First-principles data

At the r2SCAN+rVV10 level, the reaction SiH3CH3(g) → SiH2CH3* + H* (dissociative adsorption; SiH2CH3 goes to the P atom and H to the Ge atom) at the two atoms of one dimer (bare Ge and bare P) on clean (001) surface of germanium with 2×1 periodicity (2.56 nm² cell) (remark: not checked against measurements) shows an adsorption energy before reaction (negative if bound) of -0.44 eV and a reaction energy (from the separated reactants to the product) of -1.46 eV.

At the rev-vdW-DF2 level, the band of the antisymmetric N-H stretch of NH2 bonded to Hf and Si (one mode per cell) at the reacting site after the step N-Hf(NH2)(NMe2)2* + NH3 → N-Hf(NH2)2(NMe2)* + HNMe2 (earlier: Hf(NMe2)4 binds at N-H and loses NMe2 as HNMe2, then NH3 replaces the grafted group's NMe2 with NH2, releasing HNMe2) on β-Si3N4(0001) with 6.0 NH2 and 6.0 NH per nm² (1.5 nm² cell) (remark: not checked against measurements; the product may have lower forms) shows an infrared intensity (per cell, field normal to the surface) of 0.1 km/mol.

At the r2SCAN+rVV10//rev-vdW-DF2 level, Rh(PF3)2* → Rh(PF3)* + PF3* on Rh(100) (remark: this method puts whole depositions too far uphill; a ligand is bound by another atom than usual) shows a reaction energy (each species adsorbed separately) of -0.04 eV.

At the r2SCAN on HSE06 geometries level, a Zn substitutional on La (ZnLa) in hexagonal La2O3 in P-3m1 (charge -2, spin 1/2, about Cs symmetry, nucleus: La with 7 O at 2.38 to 2.74 Å, 5.51 Å from the atom with the most spin, mean of 2 alike) (remark: this charge is never the stable one) shows a net spin on the atom (in its Voronoi cell) of 0.004 electrons.

According to HSE06 on r2SCAN geometries, Si substituting for As at the As core of a 90° Shockley partial in AlAs in F-43m (Burgers vector 1/6⟨112⟩, line along ⟨110⟩, glide plane (111), core structure: glide set, with the double-period reconstruction, one defect per 16.1 Å of line) (remark: the same calculation in r2SCAN missed its lab check in Si; includes the potential of a charged line, which depends on the cell) has a binding energy to the dislocation (positive if they attract, Fermi level 0.77 eV above the valence band) of 1.26 eV and a binding energy to the dislocation (positive if they attract, Fermi level 1.45 eV above the valence band) of 1.26 eV.

At the RPBE//rev-vdW-DF2 level, the reaction CoCl2* + H* → CoCl* + HCl* on Co/Si-terminated CoSi(100) precovered with 15.4 H per nm² (1.17 nm² cell) (remark: this method puts whole depositions too far uphill; the program warned about an electronic state) shows a reaction energy (each species adsorbed separately) of 0.11 eV.

At the RPBE//rev-vdW-DF2 level, the reaction Ru(C6H6)(chd)* + O* → Ru(cyclo[CCHCHCHCHCH])(chd)* + OH* on Ru(10-15) precovered with 5.9 O per nm² (1.69 nm² cell, chd: 1,3-cyclohexadiene) (remark: the layer rearranges into a higher form than its reference, and a lower one may exist; the search may have missed a lower arrangement of the layer; the clean surface's cell may differ in width) shows an energy of the transition state less that on the clean surface, both relative to the gas of 1.80 eV.

At the PBE0-D3(BJ)/SMD//B3LYP-D4 level, the breaking of the silicon-silicon bond in Si(SiH3)(OH)2-SiH3 (a molecular model of silicon) by the OH⁻ ion in water (2 further explicit waters, etchant at 1 mol/L, associative path) (remark: this method missed its lab check; the change with temperature is unreliable) shows a log10 of the Eyring rate per bond in s⁻¹ (80 °C, 1 mol/L of etchant) of 5.1.

According to harmonic transition-state theory on r2SCAN+rVV10//rev-vdW-DF2, the reaction MoCp2Cl2* → MoCpCl2* + (Cp)* on Mo(110) precovered with 5.7 CH3 per nm² (1.75 nm² cell) (remark: the same calculation in rev-vdW-DF2 missed its lab check on clean surfaces' barriers; an adsorbed state may be short-lived; no saddle, and the path may rise further; may be too fast, as any rise to the separated fragments isn't counted) has a log10 of the forward rate constant in s⁻¹ (200 °C) of 7.2, a log10 of the forward rate constant in s⁻¹ (300 °C) of 8.3 and a log10 of the forward rate constant in s⁻¹ (400 °C) of 9.1.

At the r2SCAN level, an O atom (bonded to 2 Ga and 2 Zn at 1.83 to 2.11 Å) in amorphous In-Ga-Zn oxide (In:Ga:Zn = 1:3:2) (defect-free, quenched sample 6) (remark: such values missed their lab check; a learned potential made the glass) shows a quadrupole coupling C_Q of ¹⁷O of 4.08 MHz and a field-gradient asymmetry η of 0.81.

According to LDA on r2SCAN+rVV10 geometries, a free-standing (0001) film of 7 cation layers cut from wurtzite (P63mc) ZnO (2×2 cell, with 2 × (OH⁻ added on the positive face and H⁺ added on the negative face), doped with 1 Mg for Zn per 36 Å² cell, dopants in the outermost cation layer at the polarization's negative face) (remark: the same calculation in r2SCAN+rVV10 missed its lab check) has a segregation energy from the film's middle (negative if favorable) of 0.016 eV per Mg.

At the r2SCAN+rVV10 level, the reaction O-Zr(NMe2)3* + H2O → O-Zr(NMe2)2(OH)* + HNMe2 (co-reactant's ligand exchange; following O-H* + Zr(NMe2)4 → O-Zr(NMe2)3* + HNMe2; the grafted Zr is bonded to two O and one OH of the surface) on hydroxylated monoclinic HfO2(001), with 7.6 bridging OH per nm² (1.06 nm² cell) (remark: this method missed its lab check on barriers; a higher saddle may lie on the way; a lower path may exist; the barrier may be largely the molecule's release from another site) shows an activation barrier (from the adsorbed state) of 0.69 eV, a transition-state energy (relative to the separated reactants) of -0.39 eV and a reverse barrier (from the adsorbed products) of 1.18 eV.

According to optB88-vdW on rev-vdW-DF2 geometries, an ordered monolayer of C6H6O (R-OH → RO* + H*, R = phenyl, H* on a surface anion) on uncoated AlN(10-10) substrate (4.32 molecules per nm², 2 per cell) (remark: not checked against measurements) has a reaction energy per molecule (from the uncoated surface and the gas, negative if favourable) of -3.71 eV.

According to r2SCAN+rVV10, the reaction Ga-O + H2S → Ga-SH + H-O of one molecule with one Ga-O bond in amorphous Ga2O3 network (at one 1.91 Å bond picked for a low transition state, with the attacked Ga bonded to 5 O, and the leaving O to 3 Ga at angles of 120° and 121° to the bond) (remark: a learned potential made the glass) has a zero-point correction to the energy of the molecule beside the bond before it reacts (relative to the free gas and the empty glass) of 0.11 eV.

According to HSE06, a vacancy on the Zn sublattice (VZn) in SeZn (net spin 0 μB at charge 0 and 1 μB at charge -1, in a metastable form at charge -1) has a mass-weighted displacement ΔQ between the charge states (0/-1) of 11.95 amu^½ Å and a largest displacement of an atom between the charge states (0/-1) of 0.67 Å.

At the PBEsol on rescaled r2SCAN geometries level, an isolated [0001] nanowire with a diameter of 0.48 nm, made of NbSi2 in P6_222 (8 atoms per repeat, as Nb3Si5, 300 K, current along the wire) (remark: not checked against measurements; partly reconstructed from the ideal cut; very sensitive to the Fermi level) shows a ballistic conductance (Fermi level shifted by -0.2 eV) of 0.815 G₀, a ballistic conductance (Fermi level shifted by -0.1 eV) of 0.996 G₀, a ballistic conductance (Fermi level shifted by +0.1 eV) of 1.76 G₀ and a ballistic conductance (Fermi level shifted by +0.2 eV) of 2.79 G₀.

According to r2SCAN+rVV10, a 3-atom Sn cluster on bare W-terminated WC(0001) (lowest form found, unreacted with the surface) (remark: this method missed its lab check) has a binding energy per atom against isolated adatoms (positive if bound) of 0.44 eV, an energy to detach one atom as an isolated adatom of 0.70 eV and a binding energy per atom against free atoms (positive if bound) of 4.64 eV.

According to RPBE ΔSCF on r2SCAN+rVV10 geometries, a Br atom (bonded to 3 W of the surface; one of 2 alike) of reacted Br2 (split into 2 × Br (on W)) on bare (110)-oriented tungsten surface (coverage 0.88 per nm²) (remark: not checked against measurements; other products may be lower) has a core-level Br 3d5/2 binding-energy shift (relative to Br bonded to Br in gaseous Br2, after adding the adsorbate-free surface's work function) of -2.80 eV.

According to r2SCAN on HSE06 geometries, a Re substitutional on Zn (ReZn) in OZn (charge +2, spin 3/2, about Cs symmetry, nucleus: Re with 5 O at 1.92 to 2.09 Å, part of the defect and with the most spin) has a net spin on the atom (in its Voronoi cell) of 2.139 electrons.

At the r2SCAN level, a V_O filled by one H in amorphous In-Sb-O, In:Sb = 5:1 (charge -1, with H bonded to In at 1.74 Å, In at 2.07 Å, and 2.40 Å from the nearest O) (remark: a learned potential made the glass; this method's wavenumbers just missed their lab check) shows a highest harmonic wavenumber of H of 1694 cm-1 and a Bader charge of H of -0.38 e.

At the r2SCAN+rVV10 level, a single Si adatom on α-quartz SiO2(0001) with 9.7 geminal silanols per nm² (remark: this method missed its lab check on barriers; the adatom is only metastable, as it can react with the surface) shows a hopping diffusion barrier in the easiest direction of 0.596 eV.

According to rev-vdW-DF2, a 5-atom zinc cluster adsorbed on the hydrogen-passivated 4H-SiC(0001) surface (one H per outermost Si) (lowest form found, unreacted with the surface) (remark: the same calculation in r2SCAN+rVV10 missed its lab check; a larger cell may hold a lower, longer shape) has a binding energy per atom against isolated adatoms (positive if bound) of 0.16 eV, an energy to detach one atom as an isolated adatom of 0.17 eV, an energy per atom relative to the bulk metal of 0.85 eV, a binding energy per atom against free atoms (positive if bound) of 0.25 eV and an energy to split into adsorbed clusters of 3 and 2 atoms of 0.49 eV.

At the HSE06 level, La/H co-substituted polar orthorhombic ZrO2, La at 3.12% of the cation sublattice and H at 1.56% of the anion sublattice (stress-free, one quasi-random Zr31LaO63H cell) shows a mean static permittivity (at fixed strain) of 24.9, a static permittivity along the long axis a (at fixed strain) of 21.1, a static permittivity along b (at fixed strain) of 26.8 and a static permittivity along the polar axis c (at fixed strain) of 26.9.

According to HSE06, Cu_Ga + H near the interface of amorphous SiO2 on amorphous InGaZnO4 (2.8 Å into the amorphous InGaZnO4 from interface 1) (remark: one site in one model) has a net spin moment (charge state 0) of 1 μB and a largest Hirshfeld spin of one atom, on Cu (charge state 0) of 0.77 μB.